DFT results

## AgZnAsO4 (space group I-4), (100) surface, 5.0 Å film
PBEsol results
surface formation energy: 0.43 J/m2

## BaSrSn₂N₄ (space group #82)
r2SCAN results
lattice parameter along the a axis: 6.032 Å
lattice parameter c: 7.850 Å
mass density: 6.028 g/cm3
avg. NN distance rNN: 2.227 Å
average distance between Sn and its 4 nearest neighbours: 2.083 Å

## RuIrPd (space group P3m1), (11-20) surface, 4.1 Å film
LDA results
density of states within about 0.2 eV of the Fermi energy: 1.574 states/eV per atom

## vanadium diselenide (space group #194), 2D form, layer count 2
r2SCAN+D3(BJ) results
density of states within about 0.2 eV of the Fermi energy: 0.345 states/eV per atom
spin polarization near EF: 62.60 %
largest single-site spin moment (m_max): 1.270 μ_B

## CoCu(11-20) surface (space group #166), film thickness 3.7 Å
r2SCAN+rVV10 results
net magnetization: 0.97 Bohr magnetons per atom

## Ba₂SrO₃ (space group #71)
r2SCAN results
average volume per atom: 19.9 A^3/atom

## potassium hexafluoronickelate(IV) (space group #225), (110) facet, film thickness 11.4 Å
HSE06 results
valence band maximum below the vacuum level: 10.11 eV

## Sc5ZrIn4 (space group P4/mmm), (110) surface, 9.3 Å film
HSE12s results
theoretical bandgap energy: 0.00 eV

## MgMnBi₂S₄Br₂(010) surface (space group #12), film thickness 7.8 Å
PBEsol results
remark: not the ground state
theoretical bandgap energy: 0.87 eV

## LuScTa₂O₈ (space group #3)
HSE06 results
remark: doubtful: it includes the strain energy of another functional's geometry
E_mix (ref. ScTaO₄ and LuTaO₄, both P2/c): 6.955 meV/atom

## tribarium silicate (space group #140), Cu_Si, site fraction 1/4
HSE06 results
theoretical largest eigenvalue gap in the neighborhood of the Fermi level: 3.600 eV
theoretical energy of the lowest unoccupied state relative to the highest occupied state: 0.953 eV
total magnetic moment per cell: 3 μ_B
largest single-site spin moment (m_max): 1.049 μ_B

## ZrTi₇C₄ (space group #6), neutral Vac_Ti (site 5 of 5), supercell of 36 atoms
HSE06 results
density of states within about 0.4 eV of the Fermi energy: 0.422 states/eV per atom

## Sc₆RhAs₂ (space group #189)
optB86b-vdW results
density of states within about 0.2 eV of the Fermi energy: 1.384 states/eV per atom

## cubic yttrium oxide, Ru_Y (site 1 of 2), site fraction 1/16
optB88-vdW results
theoretical largest eigenvalue gap in the neighborhood of the Fermi level: 1.736 eV
theoretical energy of the lowest unoccupied state relative to the highest occupied state: 0.000 eV
lab value: undoped Y2O3 (cubic, Ia-3): band gap = 5.6 eV

## CsUCuS3 (space group Cmcm), N substituting for S (6-fold site), 1 in 18
PBEsol+SOC results
density of states within about 0.4 eV of the Fermi energy: 0.810 states/eV per atom
total magnetic moment per cell: 8.663 μ_B
largest single-site spin moment (m_max): 1.623 μ_B
max. abs. orbital moment on a single atom: 2.285 μ_B

## Y₄CuZn₂Ga(11-20) surface (space group #166), film thickness 4.9 Å
HSE06 results
density of states within about 0.2 eV of the Fermi energy: 0.918 states/eV per atom